Calculated properties

[PBEsol] Sc- and Ta-codoped o-Hf0.5Zr0.5O2 (Pca2₁), Sc at 6.25% and Ta at 6.25% of the cation sublattice, stress-free, one quasi-random Hf14Zr14Sc2Ta2O64 cell, uniform polarization reversal with the polar and spacer layers swapping roles (remark: not checked against measurements): E_reversed − E_initial (dopants fixed in place) = 0.8 meV per formula unit, half of the polarisation reversal 2P_s along the c-axis = 54.6 μC/cm2
[r²SCAN] Gd- and Nb-codoped o-ZrO2 (Pca2₁), Gd at 3.12% and Nb at 3.12% of the cation sublattice, stress-free, one quasi-random Zr30GdNbO64 cell (remark: not checked against measurements): cell parameter a = 5.294 Å, b-axis lattice parameter = 5.079 Å, unit-cell dimension along the c axis = 5.105 Å
[PBEsol] anatase-type TiO2 containing 1 oxygen vacancy and 1 Ti-site Ba for every 16 formula units, lowest arrangement found, stress-free, space group P1, the ideal anatase cell's axes a ≤ b (remark: not checked against measurements; the anatase cell is partly reconstructed): lattice parameter along the a axis = 3.770 Å, unit cell parameter b = 3.817 Å, length of lattice vector c = 9.706 Å, V/Z = 34.89 Å3, largest absolute difference between a cell angle and 90° = 1.9 degrees
[rev-vdW-DF2//r2SCAN+rVV10] amorphous Si3N4, surface groups: 4.3 NH2/nm² + 4.3 NH/nm², reaction N-[C6H12BO2]* + MoCl5 → N-MoCl4* + [C6H12BO2]Cl at a full inhibitor layer of pinacolborane (bound by HBpin + H* → BC6H12O2* + H2; 1.7 per nm²), less one molecule per cell,, 1.16 nm² cell (remark: not checked against measurements; its edge-sharing tetrahedra may be unusually reactive; one patch of a glass that a learned potential made; the slab has a lower form): transition-state energy relative to the separated reactants = 1.67 eV, E_a from the adsorbed state = 3.13 eV, final-state energy with products adsorbed, relative to reactants at infinite separation = -0.97 eV, ΔE_r for non-interacting reactants going to non-interacting products = -0.58 eV
[rev-vdW-DF2//r2SCAN+rVV10] hydrogen-covered (000-1) surface of 4H-SiC, reaction SiH2Cl2(g) + H* → SiH2Cl* + HCl(g) (exchange with a surface group; the two bonds swap partners) at a surface C atom, 0.98 nm² cell (remark: not checked against measurements): E_a (from the adsorbed state) = 2.40 eV, transition-state energy relative to the separated reactants = 2.10 eV, E_a,rev (from adsorbed products) = 1.93 eV, effective activation barrier E_eff (maximum height of any state above any preceding state, desorption included) = 2.40 eV
[r²SCAN] amorphous In-Zn oxide (In:Zn = 1:1), O atom (bonded to 1 In and 3 Zn; 2.98 Å from the defect) at an O vacancy holding two H (charge +2; as one H on metal and a hydroxyl; the missing O was bonded to 3 In and 1 Zn; nearest metals Zn at 1.9 Å, In at 2.2 Å, In at 2.2 Å, In at 2.7 Å and Zn at 3.3 Å) (remark: not checked against measurements; a learned potential made the glass; the structure isn't a minimum in HSE06; without the cell's charged background, about 0.2 eV higher per unit of positive charge; with the core hole its sign may differ): initial-state ΔBE(O 1s) vs. the O mean in the defect-free film = -0.02 eV, initial-state oxygen 1s core-electron binding energy minus that of the same atom without the defect = 0.19 eV
[LAK + Boltzmann transport with a constant mean free path] Ni2B (I4/mcm, no. 140), r2SCAN structure (remark: not checked against measurements): [ρ(B) − ρ(0)]/ρ(0) (orbital, B ⊥ J, mean of three axes, Bλ = 100 T nm) = 0.60 %, [ρ(B) − ρ(0)]/ρ(0) (orbital, B ⊥ J, mean of three axes, Bλ = 1000 T nm) = 19 %, longitudinal orbital magnetoresistance Δρ/ρ at Bℓ = 100 T nm, averaged over three axes = 0.22 %, longitudinal orbital magnetoresistance Δρ/ρ at Bℓ = 1000 T nm, averaged over three axes = 7.9 %
[transition-state theory on r2SCAN+rVV10] SiO2 (amorphous, low density), one Cl2 molecule, at one cell's bottleneck, in a ring of 9 Si and 9 O atoms, centred 2.82 Å from the nearest atom of the undisturbed glass, closest contact Cl to O 2.96 Å (remark: not checked against measurements; the glass is a bond-switching model; may hold only below about 10^3 Pa; uncertain by an order of magnitude or more; a real film may be far more permeable): log10 of that cell's dilute-gas permeability in mol/(m s Pa) at 25 °C = -14.9
[LAK on r2SCAN geometries] amorphous InGaZnO4, O atom (bonded to 2 In and 2 Ga; 3.73 Å from the defect) at an O vacancy (charge 0; the missing O was bonded to 3 In and 1 Ga; nearest metals In at 1.7 Å, In at 2.2 Å, Ga at 2.2 Å, In at 2.3 Å and Ga at 3.5 Å) (remark: such values missed their lab check; a learned potential made the glass; it may ionize in a larger cell): ¹⁷O QCC (C_Q) = -1.76 MHz
[CCSD(T)//PBE0-D3(BJ)] gas-phase reaction Si(NMe2)3(OPh) → Si(NMe2)3 + OPh (remark: not checked against measurements): DH_298 (bond dissociation enthalpy) = 445.7 kJ mol⁻¹
[r²SCAN] CoSi2 (Fm-3m), free-standing 0.61 nm thick (111) film, 6 atomic layers, both faces Si-terminated and cut 0.77 Å above the next Co layer, with 8.2 N atoms/nm² adsorbed in an ordered layer on the top face (remark: the adsorbed layer is unstable against desorbing as molecules): DOS(E_F) normalised by the number of atoms in the conductor = 0.460 states/(eV atom)
[r²SCAN] Mg-substituted ZnO in the zinc blende structure, with a Mg cation site fraction of 33.3%, stress-free, one quasi-random Zn32Mg16O48 cell (remark: not checked against measurements): energy relative to the wurtzite-type (B4) structure = 28.8 meV per formula unit